Calculated properties

r2SCAN shifted to the HSE06 gap predicts that the sodium calcium tungsten oxide Na2Ca2WO6 (space group C2/m, No. 12) has a refractive index n (λ → ∞) of 1.86, an optical dielectric constant of 3.45, an index of refraction at 589 nm of 1.90, a Δn(λ → ∞) of 0.095, a birefringence (λ = 589 nm) of 0.103 and a ν_d of 28. r2SCAN+U shifted to the HSE06 gap gives Tl2VF5 (space group C2/c) a refractive index n (λ → ∞) of 1.77, an optical dielectric constant of 3.13, an index of refraction at 589 nm of 1.80, a Δn(λ → ∞) of 0.053, a birefringence (λ = 589 nm) of 0.058 and a ν_d of 36. r2SCAN+U shifted to the HSE06 gap gives CoMnIO6 (space group P-31c, No. 163) a refractive index n (λ → ∞) of 2.16, an optical dielectric constant of 4.65, an index of refraction at 589 nm of 2.25, a Δn(λ → ∞) of 0.146, a birefringence (λ = 589 nm) of 0.169 and a ν_d of 15. r2SCAN+rVV10 shifted to the HSE06 gap predicts that Pb2Sb2S5 (space group Pnma, No. 62) has a refractive index n (λ → ∞) of 3.49, an optical dielectric constant of 12.2, an index of refraction at 589 nm of 4.56, a Δn(λ → ∞) of 0.588, a birefringence (λ = 589 nm) of 1.470 and a direct absorption onset at α = 1 μm⁻¹ of 1.65 eV. r2SCAN shifted to the HSE06 gap gives the sodium scandium neptunium selenide Na4Sc3NpSe8 (space group R-3m, No. 166) a refractive index n (λ → ∞) of 2.48, an optical dielectric constant of 6.14, an index of refraction at 589 nm of 2.78, a Δn(λ → ∞) of 0.314, a birefringence (λ = 589 nm) of 0.517 and a direct absorption onset at α = 1 μm⁻¹ of 1.70 eV. r2SCAN shifted to the HSE06 gap predicts that the silver palladium fluoride AgPdF6 (space group P-1, No. 2) has a refractive index n (λ → ∞) of 2.08, an optical dielectric constant of 4.32, an index of refraction at 589 nm of 2.35, a Δn(λ → ∞) of 0.212, a birefringence (λ = 589 nm) of 0.345 and a direct absorption onset at α = 1 μm⁻¹ of 2.22 eV. r2SCAN shifted to the HSE06 gap predicts that francisite-type ErCu3O2(SeO3)2Cl has a refractive index n (λ → ∞) of 1.94, an optical dielectric constant of 3.78, an index of refraction at 589 nm of 1.99, a Δn(λ → ∞) of 0.067, a birefringence (λ = 589 nm) of 0.078 and a ν_d of 25. r2SCAN+U shifted to the HSE06 gap gives V2P2O7 (space group C2/m) a refractive index n (λ → ∞) of 1.74, an optical dielectric constant of 3.02, an index of refraction at 589 nm of 1.76, a Δn(λ → ∞) of 0.026, a birefringence (λ = 589 nm) of 0.028 and a ν_d of 56. r2SCAN+U+rVV10 shifted to the HSE06 gap predicts that BeInVF6 (space group P1) has a refractive index n (λ → ∞) of 1.64, an optical dielectric constant of 2.69, an index of refraction at 589 nm of 1.68, a Δn(λ → ∞) of 0.083, a birefringence (λ = 589 nm) of 0.117 and a ν_d of 17. r2SCAN+rVV10 shifted to the HSE06 gap predicts that TlCu2BrCl2 (space group P21/m, No. 11) has a refractive index n (λ → ∞) of 2.09, an optical dielectric constant of 4.38, an index of refraction at 589 nm of 2.16, a Δn(λ → ∞) of 0.044, a birefringence (λ = 589 nm) of 0.052 and a ν_d of 20. r2SCAN shifted to the HSE06 gap gives the rubidium tin fluoride Rb2SnF8 (space group C2/m, No. 12) a refractive index n (λ → ∞) of 1.40, an optical dielectric constant of 1.95, an index of refraction at 589 nm of 1.40, a Δn(λ → ∞) of 0.091, a birefringence (λ = 589 nm) of 0.099 and a ν_d of 76. r2SCAN+rVV10 shifted to the HSE06 gap predicts that the cesium thallium cerium telluride Cs3TlCe2Te6 (space group C2/m, No. 12) has a refractive index n (λ → ∞) of 2.79, an optical dielectric constant of 7.76, an index of refraction at 589 nm of 2.62, a Δn(λ → ∞) of 0.416, a birefringence (λ = 589 nm) of 0.187 and a direct absorption onset at α = 1 μm⁻¹ of 1.12 eV. r2SCAN shifted to the HSE06 gap gives the strontium magnesium hydride Sr3MgH8 (space group P63mc, No. 186) a refractive index n (λ → ∞) of 1.98, an optical dielectric constant of 3.91, an index of refraction at 589 nm of 2.05, a Δn(λ → ∞) of 0.013, a birefringence (λ = 589 nm) of 0.016 and a ν_d of 19. r2SCAN+U shifted to the HSE06 gap gives ZnMn2(PO4)2·H2O (space group P21/c) a refractive index n (λ → ∞) of 1.67, an optical dielectric constant of 2.79, an index of refraction at 589 nm of 1.69, a Δn(λ → ∞) of 0.033, a birefringence (λ = 589 nm) of 0.035 and a ν_d of 64. r2SCAN shifted to the HSE06 gap predicts that the thallium mercury rhodium fluoride TlHgRhF6 (space group P312, No. 149) has a refractive index n (λ → ∞) of 1.72, an optical dielectric constant of 2.97, an index of refraction at 589 nm of 1.77, a Δn(λ → ∞) of 0.082, a birefringence (λ = 589 nm) of 0.102 and a ν_d of 20. r2SCAN+rVV10 shifted to the HSE06 gap predicts that the rubidium manganese selenide Rb2MnSe2 (space group Ibam, No. 72) has a refractive index n (λ → ∞) of 2.02, an optical dielectric constant of 4.09, an index of refraction at 589 nm of 2.12, a Δn(λ → ∞) of 0.098, a birefringence (λ = 589 nm) of 0.123 and a ν_d of 13.